Calculated properties

With r2SCAN-D4//PBE0-D3(BJ), we obtain for the gas-phase reaction BiH2(NEtMe) → BiH + HNEtMe (remark: not checked against measurements; the products need a change of spin) an activation enthalpy at 298 K (one step) of 122.0 kJ/mol.
With LC-ωPBE-D3(BJ)/SMD//B3LYP-D4 with no outer waters, we obtain for the aqueous conversion of [Cd(C6H5O7)(H2O)5]⁻ (capped trigonal prismatic, singlet, ligand bound by 1 alcohol OH and 1 carboxyl O, protonated at coordinated alcohol O) to [Cd(C6H5O7)(H2O)4]⁻ (capped octahedral, singlet, ligand bound by 1 alcohol OH and 2 carboxyl O, protonated at coordinated alcohol O) (balanced by liquid water; ligand, in any protonation state: citrate) (remark: not checked against measurements) a standard Gibbs energy change at 25 °C of -6.3 kJ/mol.
Calculations on the reaction Al(C2H5)* + F* + Zn(C2H5)2(g) → Al(C2H5)2* + ZnF(C2H5)(g) at a top Al atom (originally bonded to 4 F and 2 O) on AlOF in amorphous form (surface: rebuilt, cell area: 1.39 nm²) with HSE06-D3(BJ)//r2SCAN+rVV10 (remark: not checked against measurements; a state may be metastable; one site of one small amorphous model) yield a reaction energy of the ligand's uptake of 1.59 eV.
Calculations on the gas-phase dissociation S(OH)(OiPr) → S(OiPr) + OH with PBE0-D3(BJ)//ωB97X-D3(BJ) (remark: not checked against measurements) yield a bond dissociation energy at 0 K of 3.01 eV.
With ωB97M(2)//PBE0-D3(BJ), we obtain for the gas-phase reaction Al(CH3CH(CH2)CH3)2(EtCp) → Al(CH3CH(CH2)CH3)(EtCp)(CH3) + CH3CHCH2 (remark: not checked against measurements) a reaction enthalpy at 298 K of 83.7 kJ/mol.
With r2SCAN meta-GGA, we obtain for nitrogen interstitial at the I2 intrinsic stacking fault on the (0001) plane in Zr (P6_3/mmc, No. 194) a distance from N to its nearest atom (on the lowest site in the fault) of 2.224 Å, a distance from N to its nearest atom (far from the fault) of 2.245 Å and a relaxation volume (far from the fault) of 4.2 Å³.
With HSE06 hybrid DFT, we obtain for interstitial Cl in amorphous In-Ga-Zn oxide (In:Ga:Zn = 10:1:1) (at a site where it rests at charge -1 as a chloride ion, with Cl bonded to In at 2.65 Å, In at 2.69 Å, In at 2.99 Å, In at 3.00 Å, Fermi level at the conduction band minimum, against ½Cl2) (remark: a learned potential made the glass; not checked against measurements; one site in one model) a formation energy (charge -1) of -0.56 eV.
With transition-state theory on HSE06-D3(BJ)//r2SCAN+rVV10, we obtain for the reaction SiH3CH3(g) → SiH2CH3* + H* (dissociative adsorption) at two neighbouring atoms of a step's edge (bare Si and bare Si) on otherwise H-covered Si(001)-2×1 with unrebonded SB steps (4.73 nm² cell) (remark: r2SCAN+rVV10 missed its lab check on barriers; a spin crossing wasn't calculated) a log10 of the rate constant of crossing the barrier in s⁻¹ (from the adsorbed state, 800 °C) of 11.6 and a log10 of the rate constant of crossing the barrier in s⁻¹ (from the adsorbed state, 1000 °C) of 11.7.